r2SCAN gives K$_{2}$Li(SCN)$_{3}$ in Pna2$_{1}$, No. 33 a S 3p PDOS per atom integrated over occupied states of 4.4 and a barycentre of the filled part of the S 3p band referenced to the valence band edge E$_{v}$ of -1.70 eV.
r2SCAN+rVV10 gives YSb$_{2}$ in C2/m, No. 12 an Y 4d PDOS per atom integrated over occupied states of 2.1, a mean energy of the filled yttrium 4d states measured from the Fermi level of -2.44 eV, a Sb 5s PDOS per atom integrated over occupied states of 1.6, a mean energy of the filled antimony 5s states measured from the Fermi level of -9.21 eV, a Sb 5p PDOS per atom integrated over occupied states of 3.5 and a mean energy of the filled antimony 5p states measured from the Fermi level of -2.62 eV.
r2SCAN+rVV10 predicts that Ba$_{8}$AuAs$_{5}$ in I$\bar{4}$, No. 82 has an As 4p PDOS per atom integrated over occupied states of 4.9 and a barycentre of the filled part of the As 4p band referenced to the valence band edge E$_{v}$ of -0.74 eV.
r2SCAN gives HfMn$_{6}$Ge$_{6}$ in P6/mmm, No. 191 a Ge 4p PDOS per atom integrated over occupied states of 2.9 and a mean energy of the filled germanium 4p states measured from the Fermi level of -3.93 eV.
r2SCAN gives Y$_{2}$MnB$_{6}$ in Pbam, No. 55 an Y 4d PDOS per atom integrated over occupied states of 2.1, a mean energy of the filled yttrium 4d states measured from the Fermi level of -3.71 eV, a Mn 3d PDOS per atom integrated over occupied states of 5.6, a mean energy of the filled manganese 3d states measured from the Fermi level of -2.69 eV, a B 2p PDOS per atom integrated over occupied states of 2.5 and a mean energy of the filled boron 2p states measured from the Fermi level of -4.10 eV.
r2SCAN+rVV10 predicts that C$_{5}$H$_{11}$NO$_{2}$ in P2$_{1}$/c, No. 14 has a C 2p PDOS per atom integrated over occupied states of 2.8, a barycentre of the filled part of the C 2p band referenced to the valence band edge E$_{v}$ of -3.80 eV, a H 1s PDOS per atom integrated over occupied states of 0.7, a barycentre of the filled part of the H 1s band referenced to the valence band edge E$_{v}$ of -4.93 eV, an O 2p PDOS per atom integrated over occupied states of 4.6 and a barycentre of the filled part of the O 2p band referenced to the valence band edge E$_{v}$ of -2.84 eV.
r2SCAN predicts that Fr3MnH6 in No. 225 has a Mn 3d PDOS per atom integrated over occupied states of 5.3, a mean energy of the filled manganese 3d states measured from the Fermi level of -4.28 eV, a H 1s PDOS per atom integrated over occupied states of 1.5 and a mean energy of the filled hydrogen 1s states measured from the Fermi level of -4.18 eV.
r2SCAN gives Y$_{2}$MgCu$_{9}$ in R$\bar{3}$m, No. 166 an Y 4d PDOS per atom integrated over occupied states of 2.5, a mean energy of the filled yttrium 4d states measured from the Fermi level of -2.51 eV, a Cu 3d PDOS per atom integrated over occupied states of 9.8 and a mean energy of the filled copper 3d states measured from the Fermi level of -3.22 eV.